First-principles data

At the HSE06 level, amorphous InGaZnO4 with one O atom replaced by N (parent site O, CN = 3: Ga (1.86 Å), Zn (1.97 Å), In (2.21 Å)) (remark: a learned potential made the glass; not checked against measurements, and a related check on crystals missed; a single hole may be bound too weakly; one site in one model) shows an effective electron correlation energy (U) of -0.53 eV.